First-principles data

Task: estimate the transition-state theory on optB88-vdW//r2SCAN+rVV10 result for tricarbonyl(trimethylenemethane)ruthenium adsorbed on a full inhibitor layer of aniline (bound by aniline → C6H6N* + ½ H2; 2.0 per nm²) on bare W(110) (1.48 nm² cell) (remark: not checked against measurements; the adsorbed molecule has taken so much charge that it has all but reacted; with estimated vibrations).
Answer: Arrhenius activation energy of molecular desorption (250 °C) 4.54 eV, log10 of the rate constant of molecular desorption in s⁻¹ (150 °C) -33.8, log10 of the rate constant of molecular desorption in s⁻¹ (250 °C) -23.4 and log10 of the rate constant of molecular desorption in s⁻¹ (350 °C) -16.4

Q: What does transition-state theory on r2SCAN+rVV10 give for tricarbonyl(trimethylenemethane)ruthenium adsorbed on a full inhibitor layer of butylphosphonic acid (bound by BuPO3H2 + OH* → PC4H10O3* + H2O; 3.4 per nm²) on amorphous SiO2 with 4.1 OH/nm² (in-plane cell area 1.45 nm²) (remark: not checked against measurements; one patch of a glass that a learned potential made; the slab has a lower form; with estimated vibrations)?
A: The Arrhenius activation energy of molecular desorption (250 °C) is 0.55 eV, the log10 of the prefactor of molecular desorption in s⁻¹ (250 °C) is 17.6, the log10 of the rate constant of molecular desorption in s⁻¹ (150 °C) is 11.0 and the log10 of the rate constant of molecular desorption in s⁻¹ (250 °C) is 12.3.

Task: estimate the transition-state theory on optB88-vdW//r2SCAN+rVV10 result for MoO2Cl2 adsorbed on a full inhibitor layer of pinacolborane (bound by HBpin + H* → BC6H12O2* + H2; 1.7 per nm²) on amorphous Si3N4 with 4.3 NH2 and 4.3 NH per nm² (1.16 nm² cell) (remark: not checked against measurements; one patch of a glass that a learned potential made; the slab has a lower form; with estimated vibrations).
Answer: Arrhenius activation energy of molecular desorption (400 °C) 0.85 eV, log10 of the rate constant of molecular desorption in s⁻¹ (250 °C) 10.1, log10 of the rate constant of molecular desorption in s⁻¹ (400 °C) 11.9 and log10 of the rate constant of molecular desorption in s⁻¹ (550 °C) 13.1

Task: estimate the transition-state theory on optB88-vdW//r2SCAN+rVV10 result for MoCl5 adsorbed on a full inhibitor layer of methanethiol (bound by MeSH + OH* → CH3S* + H2O; 4.5 per nm²) on amorphous Al2O3 with 7.2 OH/nm² (in-plane cell area 1.11 nm²) (remark: not checked against measurements; one patch of a glass that a learned potential made; the slab has a lower form; with estimated vibrations).
Answer: Arrhenius activation energy of molecular desorption (400 °C) 1.54 eV, log10 of the rate constant of molecular desorption in s⁻¹ (250 °C) 4.6, log10 of the rate constant of molecular desorption in s⁻¹ (400 °C) 7.9 and log10 of the rate constant of molecular desorption in s⁻¹ (550 °C) 10.0

Task: estimate the transition-state theory on optB88-vdW//r2SCAN+rVV10 result for RuO4 adsorbed on a full inhibitor layer of hexanethiol (bound by HexSH → C6H13S* + ½ H2; 5.7 per nm²) on bare ruthenium(0001) (in-plane cell area 1.57 nm²) (remark: not checked against measurements; each molecule is taken to wait as the bound ion; the adsorbed precursor is ionized, so this holds only at about one per cell; with estimated vibrations).
Answer: Arrhenius activation energy of molecular desorption (250 °C) 1.00 eV, log10 of the rate constant of molecular desorption in s⁻¹ (150 °C) 3.4, log10 of the rate constant of molecular desorption in s⁻¹ (250 °C) 5.8 and log10 of the rate constant of molecular desorption in s⁻¹ (350 °C) 7.3

Task: estimate the transition-state theory on r2SCAN+rVV10 result for bis(ethylcyclopentadienyl)ruthenium adsorbed on a full inhibitor layer of butylphosphonic acid (bound by BuPO3H2 + OH* → PC4H10O3* + H2O; 3.3 per nm²) on amorphous HfO2 with 6.7 OH/nm² (in-plane cell area 1.19 nm²) (remark: not checked against measurements; one patch of a glass that a learned potential made; with estimated vibrations).
Answer: Arrhenius activation energy of molecular desorption (250 °C) 0.68 eV, log10 of the prefactor of molecular desorption in s⁻¹ (250 °C) 18.2, log10 of the rate constant of molecular desorption in s⁻¹ (150 °C) 10.2, log10 of the rate constant of molecular desorption in s⁻¹ (250 °C) 11.7 and log10 of the rate constant of molecular desorption in s⁻¹ (350 °C) 12.8